Simulation summary

Sc4Au3Ge (scandium gold germanide) [R-3m], V_Au[0] defect (next to 3 Au, 3 Ge and 8 Sc), 32-site supercell
functional: r2SCAN+SOC
remark: doubtful: the average over energy may be far from the value at the Fermi level itself, and can even change the other way
density of states N(E) averaged over approximately EF ± 0.4 eV: 0.671 states/eV per atom

MgAg6Bi [P-6m2], neutral Bi-on-Ag antisite (site 2 of 2), 24-atom cell
functional: vdW-DF-cx
density of states N(E) averaged over approximately EF ± 0.4 eV: 0.310 states/eV per atom

Sc2MnS4 [Fd-3m], neutral Sc vacancy, 28-atom cell, from the pure elements
functional: DFT (PBEsol)
remark: not the ground state
formation energy: 7.12 eV

LaY3Lu4O12 (lanthanum yttrium lutetium oxide) [Pm]
functional: DFT (r2SCAN)
calculated E_gap: 4.99 eV

Ti3Ta2C4 [C2/m], Mo substituting for Ta, 1 in 6
functional: hybrid DFT (HSE06)
density of states N(E) averaged over approximately EF ± 0.4 eV: 0.268 states/eV per atom

Pt-Ni-Ga compound Pt4NiGa [Cmmm], (100) face, 7.8 Å thick layer
functional: DFT (PBEsol)
calculated E_gap: 0.00 eV

Pt-In-Ga compound Pt3In8Ga [Pm-3m]
functional: rev-vdW-DF2
density of states N(E) averaged over approximately EF ± 0.4 eV: 0.342 states/eV per atom

ScRu2Ga2 [P4/mbm], (100) surface, 14.1 Å film
functional: hybrid DFT (HSE06)
remark: doubtful: it includes the strain energy of another functional's geometry
surface energy γ: 2.07 J/m²

Ca-Sc-Mg-Cu compound CaScMg4Cu4 [P-1]
functional: BEEF-vdW
density of states N(E) averaged over approximately EF ± 0.4 eV: 0.582 states/eV per atom

VPt3S8 (vanadium platinum sulfide) [P-3m1], Fe_Pt defect (site 1 of 2), site fraction 1/9
functional: r2SCAN+rVV10
remark: doubtful: the run may have ended in a false, metastable or unconverged electronic or spin state
density of states N(E) averaged over approximately EF ± 0.4 eV: 0.347 states/eV per atom
spin polarization near EF: 33.44 %
net spin magnetic moment per cell: 5.062 Bohr magnetons
largest local magnetic moment (spin contribution): 1.745 Bohr magnetons

Ba-La-Ag compound Ba2LaAg6, (10-10)-oriented film, ~7 Å thick ({11-20} of the parent hexagonal lattice), outermost Ag replaced by Au
functional: HISS
electron work function: 2.81 eV

MgV2O4 (magnesium vanadium oxide) [I41/amd], Sb_V defect, site fraction 1/8
functional: hybrid DFT (HSE06)
density of states N(E) averaged over approximately EF ± 0.4 eV: 0.032 states/eV per atom
spin polarization near EF: -28.31 %
net spin magnetic moment per cell: 4 Bohr magnetons
largest local magnetic moment (spin contribution): 1.937 Bohr magnetons

BaTiF5 (barium titanium fluoride) [C2/c], V_F[0] defect (site 2 of 3), 42-site supercell
functional: DFT (r2SCAN)
displacement d_max of the most displaced host atom: 2.417 Å

Ta-Mo compound Ta3Mo [I4/mmm], (100) face, 11.5 Å thick layer
functional: DFT (r2SCAN)
⟨dNN⟩: 2.754 Å
slab thickness d between the centres of the outermost atoms: 9.263 Å
minimum nearest-neighbour distance: 2.694 Å

Zr-Au-Zn compound ZrAuZn2 [F-43m], (110) face, 4.5 Å thick layer
functional: hybrid DFT (HSE06)
electron work function: 4.20 eV

Zr3NbO (zirconium niobium oxide) [Pm-3m]
functional: MGGAC
density of states N(E) averaged over approximately EF ± 0.4 eV: 0.699 states/eV per atom

SrNi2Si2N [I4/mmm]
functional: DFT (r2SCAN)
cell volume per atom: 14.4 Å^3/atom

Sr7H12Br2 [P-6]
functional: hybrid DFT (HSE06)
calculated largest Eg near the Fermi energy: 4.787 eV
calculated energy separation between the highest filled and lowest empty states: 4.787 eV

Rh3Pb2S2 [R-3m], Sb substituting for Pb (6-fold site), 1 in 8
functional: optB86b-vdW
remark: doubtful: the average over energy may be far from the value at the Fermi level itself, and can even change the other way
density of states N(E) averaged over approximately EF ± 0.4 eV: 0.538 states/eV per atom

Mo3S3Se2Te [P3m1], V_S[0] defect (site 2 of 3), 36-atom cell, chemical potentials of the pure elements
functional: BEEF-vdW
remark: doubtful: it includes the strain energy of another functional's geometry
formation energy: 3.06 eV

Co7Ga [Fm-3m], Si substituting for Ga, 1 in 4
functional: r2SCAN+rVV10
remark: doubtful
net spin magnetic moment per cell: 46.78 Bohr magnetons

Co-Cu-Al compound CoCu5Al [I4mm], (100) face, 5.2 Å thick layer
functional: DFT (r2SCAN)
remark: doubtful: the cells may differ in a second way, such as a distortion that only some of them made, so their differences needn't come from the stated change
slab thickness d between the centres of the outermost atoms: 4.390 Å

Hf3ZrSe7Te [P3m1]
functional: rev-vdW-DF2
density of states N(E) averaged over approximately EF ± 0.4 eV: 0.192 states/eV per atom

Zr-Zn-Ga compound Zr5Zn4Ga [P4/mmm], (110) face, 8.7 Å thick layer
functional: hybrid DFT (HSE06)
calculated E_gap: 0.00 eV